DFT results

compound & case & method & remark & result \\
\hline
Ga2O3 (amorphous) & Ga atom (bonded to 4 O; 2.29 Å from the defect) at interstitial H (charge +1; as a hydroxyl; nearest metals Ga at 2.3 Å, Ga at 2.4 Å, Ga at 2.4 Å, Ga at 2.5 Å and Ga at 2.9 Å) & DFT (r2SCAN) & such values missed their lab check; a learned potential made the glass & ⁷¹Ga NMR quadrupolar coupling parameter C_Q -12.5 MHz; η (EFG) 0.66 \\
non-crystalline In-Ga oxide of metal composition In:Ga = 1:5 & Ga atom (bonded to 4 O; 3.71 Å from the defect) at an O vacancy (charge +2; the missing O was bonded to 1 In and 2 Ga; nearest metals Ga at 2.2 Å, Ga at 2.4 Å, Ga at 2.8 Å, Ga at 2.8 Å and In at 2.9 Å) & HSE06 on r²SCAN geometries & such values missed their lab check; a learned potential made the glass & ⁷¹Ga NMR quadrupolar coupling parameter C_Q 15.7 MHz \\
non-crystalline In-Ga oxide of metal composition In:Ga = 1:2 & Ga atom (bonded to 4 O; 3.19 Å from the defect) at an O vacancy holding two H (charge 0; as two H on metals; the missing O was bonded to 1 In and 2 Ga; nearest metals Ga at 2.0 Å, Ga at 2.2 Å, In at 2.3 Å, Ga at 2.8 Å and Ga at 3.5 Å) & LAK on r²SCAN geometries & such values missed their lab check; a learned potential made the glass; the sign means little, as η is near 1 & ⁷¹Ga NMR quadrupolar coupling parameter C_Q 21.2 MHz \\
amorphous 1:4:1 indium-gallium-zinc oxide & Ga atom (bonded to 5 O at 1.87 to 2.01 Å), defect-free quenched configuration #7 & r²SCAN with semicore states & such values missed their lab check; a learned potential made the glass & ⁷¹Ga NMR quadrupolar coupling parameter C_Q 16.0 MHz \\
amorphous Ga-Zn oxide (Ga:Zn = 1:2) & Ga atom (bonded to 4 O; 3.90 Å from the defect) at interstitial H (charge -1; as a hydroxyl; nearest metals Zn at 2.3 Å, Zn at 2.4 Å, Zn at 2.6 Å, Zn at 2.7 Å and Ga at 3.0 Å) & HSE06 on r²SCAN geometries & such values missed their lab check; a learned potential made the glass; metals trap two of the electrons, and in HSE06 such forms are almost never as stable as charge +1; includes a lasting rearrangement of the glass & ⁷¹Ga NMR quadrupolar coupling parameter C_Q -18.2 MHz \\
amorphous In-Ga-Zn oxide (In:Ga:Zn = 2:1:3) & Ga atom (bonded to 4 O; 3.82 Å from the defect) at an O vacancy (charge 0; the missing O was bonded to 3 In and 1 Zn; nearest metals Zn at 1.9 Å, In at 1.9 Å, In at 2.1 Å, In at 2.3 Å and Ga at 3.3 Å) & HSE06 on r²SCAN geometries & such values missed their lab check; a learned potential made the glass & ⁷¹Ga NMR quadrupolar coupling parameter C_Q -13.8 MHz \\
amorphous 1:3:2 indium-gallium-zinc oxide & Ga atom (bonded to 4 O at 1.83 to 1.91 Å), defect-free quenched configuration #6 & r²SCAN with semicore states & such values missed their lab check; a learned potential made the glass & ⁷¹Ga NMR quadrupolar coupling parameter C_Q 22.3 MHz \\
amorphous 3:1:2 indium-gallium-zinc oxide & Ga atom (bonded to 4 O; 3.96 Å from the defect) at an O vacancy holding one H (charge +1; as H on metal; the missing O was bonded to 1 In and 2 Zn; nearest metals Zn at 1.9 Å, Zn at 2.0 Å, In at 2.1 Å, In at 3.3 Å and Ga at 3.4 Å) & DFT (r2SCAN) & such values missed their lab check; a learned potential made the glass & ⁷¹Ga NMR quadrupolar coupling parameter C_Q 15.3 MHz; η (EFG) 0.69 \\
amorphous 1:1:2 indium-gallium-zinc oxide & Ga atom (bonded to 4 O; 3.28 Å from the defect) at an O vacancy (charge +2; the missing O was bonded to 1 Ga and 2 Zn; nearest metals Zn at 2.4 Å, Zn at 2.5 Å, Ga at 3.0 Å, Zn at 3.1 Å and Ga at 3.3 Å) & LAK on r²SCAN geometries & such values missed their lab check; a learned potential made the glass & ⁷¹Ga NMR quadrupolar coupling parameter C_Q 7.6 MHz \\
non-crystalline Ga-Zn oxide of metal composition Ga:Zn = 5:1 & Ga atom (bonded to 4 O; 3.38 Å from the defect) at an O vacancy holding one H (charge +1; as H on metal; the missing O was bonded to 3 Ga; nearest metals Ga at 1.9 Å, Ga at 2.0 Å, Ga at 2.3 Å, Ga at 3.4 Å and Ga at 3.4 Å) & LAK on r²SCAN geometries & such values missed their lab check; a learned potential made the glass & ⁷¹Ga NMR quadrupolar coupling parameter C_Q 16.3 MHz \\
non-crystalline In-Ga oxide of metal composition In:Ga = 3:1 & Ga atom (bonded to 6 O; 2.43 Å from the defect) at interstitial H (charge +1; as a hydroxyl; nearest metals Ga at 2.4 Å, In at 2.6 Å, In at 2.7 Å, In at 2.8 Å and In at 3.1 Å) & DFT (r2SCAN) & such values missed their lab check; a learned potential made the glass & ⁷¹Ga NMR quadrupolar coupling parameter C_Q 13.0 MHz; η (EFG) 0.09 \\
amorphous 3:2:1 indium-gallium-zinc oxide & Ga atom (bonded to 5 O; to 4 O without the defect; 2.33 Å from the defect) at interstitial H (charge -1; as a hydroxyl; nearest metals Ga at 2.3 Å, Ga at 2.5 Å, In at 2.6 Å, In at 3.1 Å and In at 3.2 Å) & HSE06 on r²SCAN geometries & such values missed their lab check; a learned potential made the glass; metals trap two of the electrons, and in HSE06 such forms are almost never as stable as charge +1; includes a lasting rearrangement of the glass & ⁷¹Ga NMR quadrupolar coupling parameter C_Q -11.4 MHz \\
amorphous In-Ga oxide (In:Ga = 2:1) & Ga atom (bonded to 6 O; 2.40 Å from the defect) at interstitial H (charge +1; as a hydroxyl; nearest metals Ga at 2.4 Å, Ga at 2.4 Å, Ga at 2.4 Å, In at 2.8 Å and In at 2.9 Å) & HSE06 on r²SCAN geometries & such values missed their lab check; a learned potential made the glass & ⁷¹Ga NMR quadrupolar coupling parameter C_Q 12.0 MHz \\
non-crystalline Ga-Zn oxide of metal composition Ga:Zn = 2:1 & Ga atom (bonded to 4 O; 3.70 Å from the defect) at interstitial H (charge -1; as H on metal; nearest metals Ga at 1.6 Å, Zn at 1.8 Å, Zn at 3.0 Å, Ga at 3.4 Å and Ga at 3.4 Å) & HSE06 on r²SCAN geometries & such values missed their lab check; a learned potential made the glass; usually not the lowest form at this charge & ⁷¹Ga NMR quadrupolar coupling parameter C_Q -15.3 MHz \\
non-crystalline In-Ga oxide of metal composition In:Ga = 1:1 & Ga atom (bonded to 5 O at 1.86 to 2.25 Å), defect-free quenched configuration #6 & LAK on r²SCAN geometries & such values missed their lab check; a learned potential made the glass & ⁷¹Ga NMR quadrupolar coupling parameter C_Q -15.8 MHz \\
amorphous In-Ga-Zn oxide (In:Ga:Zn = 2:1:1) & Ga atom (bonded to 4 O; 3.42 Å from the defect) at an O vacancy (charge +2; the missing O was bonded to 2 Ga and 1 Zn; nearest metals Ga at 1.8 Å, Zn at 1.9 Å, Ga at 2.7 Å, Ga at 2.7 Å and Ga at 3.4 Å) & DFT (r2SCAN) & such values missed their lab check; a learned potential made the glass & ⁷¹Ga NMR quadrupolar coupling parameter C_Q 11.6 MHz; η (EFG) 0.77 \\
amorphous 2:3:1 indium-gallium-zinc oxide & Ga atom (bonded to 4 O; to 5 O without the defect; 2.43 Å from the defect) at an O vacancy holding one H (charge +1; as H on metal; the missing O was bonded to 2 In and 2 Ga; nearest metals In at 2.1 Å, Ga at 2.2 Å, Ga at 2.4 Å, In at 2.5 Å and Zn at 2.9 Å) & DFT (r2SCAN) & such values missed their lab check; a learned potential made the glass & ⁷¹Ga NMR quadrupolar coupling parameter C_Q 23.8 MHz; η (EFG) 0.36 \\
amorphous In-Ga-Zn oxide (In:Ga:Zn = 1:3:6) & Ga atom (bonded to 4 O at 1.82 to 1.86 Å) (the higher in coupling of 2 such), defect-free, quenched sample 7 & LAK on r²SCAN geometries & such values missed their lab check; a learned potential made the glass & ⁷¹Ga NMR quadrupolar coupling parameter C_Q 11.8 MHz \\
non-crystalline Ga-Zn oxide of metal composition Ga:Zn = 1:1 & Ga atom (bonded to 5 O at 1.83 to 2.19 Å), defect-free quenched configuration #4 & r²SCAN with semicore states & such values missed their lab check; a learned potential made the glass & ⁷¹Ga NMR quadrupolar coupling parameter C_Q -18.7 MHz \\
amorphous 5:1:3 indium-gallium-zinc oxide & Ga atom (bonded to 4 O; 3.34 Å from the defect) at an O vacancy (charge +2; the missing O was bonded to 2 In and 1 Ga; nearest metals In at 1.4 Å, In at 2.5 Å, Zn at 2.9 Å, Ga at 3.0 Å and Zn at 3.3 Å) & DFT (r2SCAN) & such values missed their lab check; a learned potential made the glass; includes a lasting rearrangement of the glass; the sign means little, as η is near 1 & ⁷¹Ga NMR quadrupolar coupling parameter C_Q -17.3 MHz; η (EFG) 0.91 \\